Simulation summary

Task: estimate the r²SCAN result for orthorhombic Ca1 N4 Nb2 (Cmcm).
Answer: Nb quadrupolar coupling constant C_Q (absolute value) 26.4 MHz and highest NQR transition frequency for Nb 4.38 MHz

Q: What does r²SCAN give for monoclinic Br2 C1 Eu2 N2 (C2/m)?
A: The Br quadrupolar coupling constant C_Q (absolute value) is 15.4 MHz and the highest NQR transition frequency for Br is 8.31 MHz.

Task: estimate the r²SCAN result for BaCa (P4/nmm).
Answer: Ca quadrupolar coupling constant C_Q (absolute value) 0.784 MHz and highest NQR transition frequency for Ca 0.168 MHz

Q: What does r²SCAN give for tetragonal Cd1 Cl2 F2 Tl2 (I4/mmm)?
A: The Cl quadrupolar coupling constant C_Q (absolute value) is 12.1 MHz, the highest NQR transition frequency for Cl is 6.03 MHz, the zz component of the F electric-field-gradient tensor in its principal axis system is 7.48 ×10²¹ V/m² and the EFG asymmetry parameter η at the F site is 0.15.

Task: estimate the r²SCAN result for ScNi4P2 (P42/mnm).
Answer: Ni quadrupolar coupling constant C_Q (absolute value) 6.62 MHz, highest NQR transition frequency for Ni 3.31 MHz, zz component of the P electric-field-gradient tensor in its principal axis system 1.03 ×10²¹ V/m² and EFG asymmetry parameter η at the P site 0.23

Q: What does r²SCAN+rVV10 give for monoclinic Bi1 K3 La2 Te6 (C2/m)?
A: The Bi quadrupolar coupling constant C_Q (absolute value) is 81.6 MHz and the highest NQR transition frequency for Bi is 13.6 MHz.

Q: What does r²SCAN give for orthorhombic La2 Ni1 Rh2 (Cmce)?
A: The Ni quadrupolar coupling constant C_Q (absolute value) is 11.9 MHz, the highest NQR transition frequency for Ni is 6.66 MHz, the zz component of the Rh electric-field-gradient tensor in its principal axis system is -13.1 ×10²¹ V/m² and the EFG asymmetry parameter η at the Rh site is 0.65.

Q: What does r²SCAN+rVV10 give for BaLaAuS3 (Pnma)?
A: The La quadrupolar coupling constant C_Q (absolute value) is 19.3 MHz and the highest NQR transition frequency for La is 4.13 MHz.

Q: What does r²SCAN give for tetragonal Co3 In2 V1 (P4/mmm)?
A: The In quadrupolar coupling constant C_Q (absolute value) is 80.8 MHz and the highest NQR transition frequency for In is 13.5 MHz.

Task: estimate the r²SCAN+rVV10 result for orthorhombic Ba1 Rb1 S4 Ta1 (Pnma).
Answer: Ba quadrupolar coupling constant C_Q (absolute value) 42.1 MHz, highest NQR transition frequency for Ba 24.0 MHz, zz component of the Ta electric-field-gradient tensor in its principal axis system -2.68 ×10²¹ V/m², EFG asymmetry parameter η at the Ta site 0.95, Ta quadrupolar coupling constant C_Q (absolute value) 206 MHz and highest NQR transition frequency for Ta 39.8 MHz

Task: estimate the r²SCAN result for NaMgAsO4 (Pnma).
Answer: Mg quadrupolar coupling constant C_Q (absolute value) 6.75 MHz, highest NQR transition frequency for Mg 1.91 MHz, zz component of the As electric-field-gradient tensor in its principal axis system -2.63 ×10²¹ V/m², EFG asymmetry parameter η at the As site 0.52, As quadrupolar coupling constant C_Q (absolute value) 19.8 MHz and highest NQR transition frequency for As 10.3 MHz

Q: What does r²SCAN give for tetragonal Hf1 Nb1 (P4/nmm)?
A: The Nb quadrupolar coupling constant C_Q (absolute value) is 31.7 MHz and the highest NQR transition frequency for Nb is 5.29 MHz.

Task: estimate the r²SCAN result for monoclinic Bi1 K2 La1 O4 (P2/m).
Answer: Bi quadrupolar coupling constant C_Q (absolute value) 75.6 MHz and highest NQR transition frequency for Bi 12.2 MHz

Task: estimate the r²SCAN result for CsRbPtF6 (P-31c).
Answer: Rb quadrupolar coupling constant C_Q (absolute value) 14.0 MHz, highest NQR transition frequency for Rb 7.02 MHz, zz component of the F electric-field-gradient tensor in its principal axis system 21.0 ×10²¹ V/m² and EFG asymmetry parameter η at the F site 0.02

Task: estimate the r²SCAN result for Hf3GeAs2 (Immm).
Answer: As quadrupolar coupling constant C_Q (absolute value) 7.67 MHz and highest NQR transition frequency for As 3.84 MHz

Task: estimate the r²SCAN result for SrCu3Se3 (R-3).
Answer: Cu quadrupolar coupling constant C_Q (absolute value) 3.95 MHz, highest NQR transition frequency for Cu 2.20 MHz, zz component of the Se electric-field-gradient tensor in its principal axis system -3.85 ×10²¹ V/m² and EFG asymmetry parameter η at the Se site 0.42

Task: estimate the r²SCAN result for cubic As1 Au1 Sb1 (P213).
Answer: As quadrupolar coupling constant C_Q (absolute value) 11.8 MHz and highest NQR transition frequency for As 5.90 MHz

Task: estimate the r²SCAN+rVV10 result for monoclinic C18H24Br4I2S8 (C2/m).
Answer: Br quadrupolar coupling constant C_Q (absolute value) 336 MHz and highest NQR transition frequency for Br 168 MHz

Q: What does r²SCAN+rVV10 give for orthorhombic C5H3NO3S (Pna21)?
A: The S quadrupolar coupling constant C_Q (absolute value) is 27.2 MHz and the highest NQR transition frequency for S is 14.2 MHz.

Task: estimate the r²SCAN result for La2Ni3Si (P63/mmc).
Answer: Ni quadrupolar coupling constant C_Q (absolute value) 7.84 MHz, highest NQR transition frequency for Ni 4.27 MHz, zz component of the Si electric-field-gradient tensor in its principal axis system 0.45 ×10²¹ V/m² and EFG asymmetry parameter η at the Si site 0.00

Task: estimate the r²SCAN+rVV10 result for monoclinic Cu1 Rb1 Se1 Te2 Ti1 (P21/m).
Answer: Cu quadrupolar coupling constant C_Q (absolute value) 1.93 MHz, highest NQR transition frequency for Cu 1.09 MHz, zz component of the Ti electric-field-gradient tensor in its principal axis system -2.23 ×10²¹ V/m², EFG asymmetry parameter η at the Ti site 0.01, Ti quadrupolar coupling constant C_Q (absolute value) 13.3 MHz and highest NQR transition frequency for Ti 2.85 MHz

Q: What does r²SCAN+rVV10 give for monoclinic Bi1 Cl1 O3 Ti1 (C2/m)?
A: The Ti quadrupolar coupling constant C_Q (absolute value) is 12.3 MHz, the highest NQR transition frequency for Ti is 2.61 MHz, the zz component of the Cl electric-field-gradient tensor in its principal axis system is 3.70 ×10²¹ V/m², the EFG asymmetry parameter η at the Cl site is 0.45, the Cl quadrupolar coupling constant C_Q (absolute value) is 7.32 MHz and the highest NQR transition frequency for Cl is 3.78 MHz.

Q: What does r²SCAN give for CaLaIn (P63/mmc)?
A: The La quadrupolar coupling constant C_Q (absolute value) is 27.0 MHz, the highest NQR transition frequency for La is 5.79 MHz, the zz component of the In electric-field-gradient tensor in its principal axis system is -0.64 ×10²¹ V/m², the EFG asymmetry parameter η at the In site is 0.00, the In quadrupolar coupling constant C_Q (absolute value) is 11.9 MHz and the highest NQR transition frequency for In is 1.98 MHz.

Task: estimate the r²SCAN result for La2MgNi4Sn3 (P-4m2).
Answer: Mg quadrupolar coupling constant C_Q (absolute value) 5.50 MHz and highest NQR transition frequency for Mg 1.65 MHz

Task: estimate the r²SCAN+rVV10 result for monoclinic Be1 Ga2 I4 (Cm).
Answer: Ga quadrupolar coupling constant C_Q (absolute value) 9.84 MHz and highest NQR transition frequency for Ga 5.41 MHz

Q: What does r²SCAN+rVV10 give for rhombohedral Cu1 Rb3 S2 (R-3c)?
A: The Cu quadrupolar coupling constant C_Q (absolute value) is 59.5 MHz, the highest NQR transition frequency for Cu is 29.7 MHz, the zz component of the S electric-field-gradient tensor in its principal axis system is 4.19 ×10²¹ V/m², the EFG asymmetry parameter η at the S site is 0.00, the S quadrupolar coupling constant C_Q (absolute value) is 7.03 MHz and the highest NQR transition frequency for S is 3.51 MHz.

Task: estimate the r²SCAN result for tetragonal Mg1 Zn2 Zr1 (P4/mmm).
Answer: Zr quadrupolar coupling constant C_Q (absolute value) 12.8 MHz, highest NQR transition frequency for Zr 3.83 MHz, zz component of the Zn electric-field-gradient tensor in its principal axis system -1.27 ×10²¹ V/m², EFG asymmetry parameter η at the Zn site 0.00, Zn quadrupolar coupling constant C_Q (absolute value) 3.76 MHz and highest NQR transition frequency for Zn 1.13 MHz

Q: What does r²SCAN give for monoclinic Nb1 Ni1 P1 Ta1 (P21/m)?
A: The Nb quadrupolar coupling constant C_Q (absolute value) is 32.9 MHz, the highest NQR transition frequency for Nb is 5.38 MHz, the zz component of the Ni electric-field-gradient tensor in its principal axis system is -1.82 ×10²¹ V/m², the EFG asymmetry parameter η at the Ni site is 0.58, the Ni quadrupolar coupling constant C_Q (absolute value) is 7.12 MHz and the highest NQR transition frequency for Ni is 3.75 MHz.

Task: estimate the r²SCAN result for tetragonal Ge3 La2 Pd4 Sb1 (P-4m2).
Answer: Sb quadrupolar coupling constant C_Q (absolute value) 227 MHz and highest NQR transition frequency for Sb 68.2 MHz

Task: estimate the r²SCAN result for tetragonal Ni1 Rh4 Ti1 Zn2 (P4/mmm).
Answer: Ni quadrupolar coupling constant C_Q (absolute value) 4.87 MHz, highest NQR transition frequency for Ni 2.44 MHz, zz component of the Rh electric-field-gradient tensor in its principal axis system -1.68 ×10²¹ V/m² and EFG asymmetry parameter η at the Rh site 0.86

Q: What does r²SCAN give for monoclinic Al1 Ga4 Mg1 (C2/m)?
A: The Al quadrupolar coupling constant C_Q (absolute value) is 4.59 MHz and the highest NQR transition frequency for Al is 1.30 MHz.

Q: What does r²SCAN give for orthorhombic Ba2 Ge4 Pd5 (Cmce)?
A: The Ge quadrupolar coupling constant C_Q (absolute value) is 38.5 MHz and the highest NQR transition frequency for Ge is 6.39 MHz.